Simulation summary

[HSE] TiAgBaSbO6 in F-43m: calculated bandgap energy = 3.5 eV
[r²SCAN] Tl2SnBr6 in Fm-3m: calculated bandgap energy = 1.5 eV
[r²SCAN] terbium palladium arsenide (TbPdAs2) in P4/nmm (remark: 4f levels left out): calculated bandgap energy = 0.0 eV
[r²SCAN+U+rVV10] nickel titanium oxide (Ni2TiO4) in Fd-3m: calculated bandgap energy = 2.9 eV
[r²SCAN+U] V3AlO6F2 in Pmm2: calculated bandgap energy = 0.8 eV
[G0W0 with spin-orbit coupling] magnesium indium aluminum sulfide (MgInAlS4) in Imma: calculated bandgap energy = 2.6 eV
[HSEsol] ZnSi2PN5 in Cmc21: calculated bandgap energy = 4.1 eV
[HSE] Co4V3TiCaNaSb6 in Pm: calculated bandgap energy = 0.0 eV
[HSE] SnAg2TeS2 in Imm2: calculated bandgap energy = 0.9 eV
[HSE] Ga8In4Zn2Li6Se12S5 in P3m1: calculated bandgap energy = 1.4 eV
[HSE] silver vanadium oxide (AgVO3) in R3c: calculated bandgap energy = 2.8 eV
[HSE] cubic BaSnO3 in Pm-3m: calculated bandgap energy = 2.6 eV [experiment: band gap 3.1 eV (perovskite)]
[r²SCAN] ReWTaHf3B4 in Pm: calculated bandgap energy = 0.0 eV
[an optimally tuned hybrid with spin-orbit coupling] CuHgZnAlTe4 in I-4: calculated bandgap energy = 1.5 eV
[HSE] sodium lithium lutetium oxide (Na3Li3Lu4O9) in Cm: calculated bandgap energy = 4.7 eV
[HSE] iron gallium nitride (FeGa2N3) in Cmc21: calculated bandgap energy = 3.5 eV
[r²SCAN] chromium aluminum boride (Cr4Al3B4) in Immm: calculated bandgap energy = 0.0 eV
[HSE] Al2ZnGeN4 in I-42m: calculated bandgap energy = 4.2 eV
[r²SCAN+rVV10] Al2In4CdAs4Se4 in I-4m2: calculated bandgap energy = 0.5 eV
[r²SCAN] potassium mercury carbide (KHgC4) in P6/mmm: calculated bandgap energy = 0.0 eV [experiment: KHgC4 (phase not stated): band gap 0 eV (a metal, no gap)]
[HSE] CoNaGe2O6 in Cm: calculated bandgap energy = 5.0 eV
[r²SCAN+rVV10] Cu7Bi8AgO8S8 in P-4m2: calculated bandgap energy = 0.8 eV
[r²SCAN] Ta3V3C in I41/amd: calculated bandgap energy = 0.0 eV
[r²SCAN+U] manganese rhodium oxide (MnRh2O4) in P2/m: calculated bandgap energy = 1.0 eV
[HSE] sodium niobium oxide (NaNbO2) in P63/mmc: calculated bandgap energy = 2.3 eV
[HSE] Ge2IrO6 in P42/mnm: calculated bandgap energy = 1.5 eV
[HSE] thorium antimonide (Th3Sb4) in I-43d: calculated bandgap energy = 0.2 eV
[an optimally tuned hybrid with spin-orbit coupling] copper nitride (CuN3) in I41/amd: calculated bandgap energy = 2.4 eV [experiment: CuN3 (I41/a): band gap 4.17 eV]
[r²SCAN] copper gallium aluminum oxide (Cu3GaAl2O6) in P-3m1: calculated bandgap energy = 1.8 eV
[HSE] ZnTeSe2 in I-43m: calculated bandgap energy = 1.3 eV
[HSE] Y3Ga3Cr2O12 in Ia-3d: calculated bandgap energy = 4.8 eV
[r²SCAN] ZnAg2SiTe4 in Pmn21: calculated bandgap energy = 0.6 eV